DFT results

According to HISS+SOC, tetragonal Na$_2$TlPO$_4$(100) surface (No. 121) (thickness t = 14.1 Å) has an ionization potential of 6.84 eV.
According to PBEsol+D3, orthorhombic Sr$_3$GeO(001) surface (No. 62) (thickness t = 3.5 Å) has an ionization potential of 1.43 eV.
At the r²SCAN level, hexagonal YPdAs(11-20) surface (No. 186) (thickness t = 4.3 Å) shows an ionization potential of 4.54 eV.
According to HSE, tetragonal Rb$_2$PoCl$_6$(101) surface (No. 87) (thickness t = 17.9 Å) has an ionization potential of 7.36 eV.
At the vdW-DF-cx level, the (11-20) surface of BaPdO3 (P63mc) (8.5 Å film) shows an ionization potential of 4.59 eV.
According to PBEsol+U, alpha-UO$_3$(10-10) surface (No. 164) (thickness t = 19.5 Å) has an ionization potential of 7.31 eV.
At the r2SCAN+rVV10 level, a sheet of Bi2PoSe2 (R3m) (2 layers) (remark: doubtful) shows an ionization potential of 6.16 eV.
At the HSE level, tetragonal Ca$_2$CuFeO$_3$S(100) surface (No. 129) (thickness t = 9.4 Å) shows an ionization potential of 3.98 eV.
According to GGA-PBEsol, the (10-10) surface of Al3AsSb2 (P63mc) (11.0 Å film) has an ionization potential of 4.82 eV.
According to DFT-LDA, tetragonal Cs$_2$PbCl$_2$At$_2$(100) surface (No. 139) (thickness t = 11.3 Å) has an ionization potential of 5.46 eV.
At the DFT-LDA level, monoclinic MgHgSe$_2$(010) surface (No. 8) (thickness t = 8.6 Å) shows an ionization potential of 6.08 eV.
At the r2SCAN+rVV10 level, monoclinic Cs$_6$AlSb$_3$(010) surface (No. 11) (thickness t = 9.7 Å) shows an ionization potential of 2.20 eV.
At the r2SCAN+D3(BJ) level, a 2D form of orthorhombic GaSF (No. 58) (1L) shows an ionization potential of 8.81 eV.
According to r²SCAN, orthorhombic Si$_2$CGe(100) surface (No. 42) (thickness t = 5.2 Å) has an ionization potential of 5.06 eV.
At the HSEsol level, trigonal Al$_4$AsSb$_3$(11-20) surface (No. 156) (thickness t = 8.5 Å) shows an ionization potential of 5.53 eV.
According to HSE03, a 2D form of rhombohedral Te$_2$As$_2$Se (No. 166) (2L) has an ionization potential of 4.98 eV.
According to r²SCAN, monoclinic In$_6$P$_5$As(100) surface (No. 5) (thickness t = 12.5 Å) has an ionization potential of 5.35 eV.
According to TPSS, a 2D form of Mg$_2$Al$_2$S$_2$Se$_3$ has an ionization potential of 4.87 eV.
According to HSE, the (010) surface of Ba2ZnNAs (P21/m) (8.3 Å film) has an ionization potential of 3.20 eV.
According to MS-B86bl, monoclinic Sn$_3$Se$_4$(110) surface (No. 12) (thickness t = 3.8 Å) has an ionization potential of 5.05 eV.
According to GGA-PBEsol, monoclinic Ba$_2$HgAsSb(010) surface (No. 11) (thickness t = 7.1 Å) has an ionization potential of 3.41 eV.
At the SCAN+rVV10 level, orthorhombic BeZnS$_2$(100) surface (No. 33) (thickness t = 15.5 Å) shows an ionization potential of 6.48 eV.
At the HISS level, monoclinic Sr$_2$Zr$_3$O$_8$(110) surface (No. 12) (thickness t = 5.6 Å) shows an ionization potential of 7.09 eV.
At the HSE level, a sheet of In8TeS2Se5 (remark: doubtful) shows an ionization potential of 6.35 eV.
At the rev-vdW-DF2 level, a 2D form of rhombohedral CdCl$_2$ (No. 166) (3L) shows an ionization potential of 8.10 eV.
According to r²SCAN, the (100) surface of Hg2ZnSTe2 (I-4m2) (6.5 Å film) has an ionization potential of 5.20 eV.
At the HSE level, trigonal Hg$_2$ZnTe$_3$(11-20) surface (No. 156) (thickness t = 4.5 Å) shows an ionization potential of 5.62 eV.
At the r²SCAN level, tetragonal Rb$_2$NaZrOF$_5$(100) surface (No. 107) (thickness t = 6.1 Å) shows an ionization potential of 6.42 eV.
According to GGA-PBEsol, rhombohedral GaAl$_4$AsSb$_4$(11-20) surface (No. 160) (thickness t = 4.3 Å) has an ionization potential of 5.19 eV.
At the DFT-LDA level, monoclinic SrSO$_3$(010) surface (No. 11) (thickness t = 5.3 Å) shows an ionization potential of 6.03 eV.
At the PBEsol+D3 level, the (010) surface of MgZnS2 (Pmc21) (20.3 Å film) shows an ionization potential of 6.11 eV.
According to GGA-PBEsol, trigonal AlGeO$_3$(10-10) surface (No. 162) (thickness t = 12.6 Å) has an ionization potential of 6.63 eV.